Computed values

Compound & Symmetry & System & Functional & Surface energy γ [J/m^2] \\
\hline
(010)-oriented Sn$_{2}$Mg$_{5}$Sr surface & Immm, orthorhombic & - & r2SCAN & 0.58 \\
chalcopyrite CdSiAs2 & I-42d & (102) surface & r2SCAN+rVV10 & 0.79 \\